DFT results

[ωB97M-V/SMD//B3LYP-D4] rupture of the Si–Ge bond of Si(GeH3)(OH)2-GeH3 (a molecular model of SiGe) on water attack assisted by 1,2-diaminoethane in aqueous medium, microsolvated by 3 extra waters, 1 mol/L etchant, associative route (remark: this method missed its lab check; in ωB97M-V/SMD it lies below a neighboring minimum, so is no barrier from that side): Gibbs energy of the Si–Ge cleavage/H-transfer transition state TS2 at 25 °C relative to the reactants at infinite separation = 22.7 kJ mol⁻¹
[one-shot HSE06 on r2SCAN+rVV10 orbitals and geometries] freestanding (-101)-oriented monoclinic Hf0.5Zr0.5O2 (P21/c) thin film with a thickness of 8 cation layers, ordering: alternating Hf/Zr planes, surface substitution: O → NH, 3 per face per cell, cell area: 35 Å² (remark: not checked against measurements; sensitive to the arrangement of H): ionisation energy minus that of the adsorbate-free film (taken from the bulk valence band edge, mean of both sides) = -1.24 eV
[DFT-r2SCAN] InGaZnO4 (P2/m), Zn–W complex (Zn_Ga–W_In), Ga and Zn ordered in rows, charge +2, on the In site with 6 O at 2.15 to 2.21 Å, atom: O with 1 W at 1.84 Å, 1 Zn at 2.16 Å and 1 In at 2.30 Å, 1.8 Å from the defect: ground-state Bader charge of O = -1.14 e, change in O Bader charge relative to the perfect crystal = 0.16 e
[HSE06 on r2SCAN+rVV10 geometries] antipolar Pbca-Hf0.5Zr0.5O2 with 18.8% of the host cations replaced by indium and 4.69% of the oxygen sites left vacant to compensate, zero pressure, one Hf13Zr13In6O61 SQS (remark: not checked against measurements; the polar phase is strongly distorted; a more distorted form of the stress-free polar phase is lower): top of the occupied states relative to that of the polar Pca2_1 phase, anion-aligned = -0.02 eV, conduction band edge relative to that of the polar Pca21 phase, with levels aligned at the anions = -0.40 eV